DFT results

Ag2CuAl (Imm2, #44), in the unit cell of Ag2CuIn; rSCAN; theoretical band gap 0.00 eV
Y6AlSnC2 (Fm-3m, #225); r2SCAN+SOC; density of states within about 0.2 eV of the Fermi level 0.283 states/eV per atom
dipotassium tellurate (I-42m, #121); PBEsol; lowest optical phonon at the zone centre (negative if imaginary) 68.04 cm⁻¹; mean electronic relative permittivity 2.116; long-wavelength refractive index (mean over directions) 1.454; birefringence (extraordinary less ordinary index) -0.002
ZnAlSbTe (R3m, #160); LC-ωPBE; theoretical band gap 6.38 eV
NaLi3Be2TeS3 (Cm); r2SCAN (remark: doubtful: the cell and its end members may not have kept one structure); energy of mixing from NaLi3Be2S4 and NaLi3Be2Te4 in the Cm structure 17.29 meV/atom
PbCd3S4 (Cm, #8), in the unit cell of PbCd3Se4; PET-OMAD-S (machine-learned potential) (remark: without LO-TO splitting); highest zone-center phonon 263 cm-1
CaHfGeO5 (C2/c, #15); SevenNet-0 (machine-learned potential); formation energy -2.84 eV/atom
Y3Ru2Zn (P4/mmm, #123); PET-OMat-S (machine-learned potential); shear modulus (Hill average) 31.42 GPa; Young's modulus (Hill average) 83.58 GPa; elastic constant C11 148.5 GPa; elastic constant C12 65.81 GPa; elastic constant C13 50.13 GPa; elastic constant C33 117.3 GPa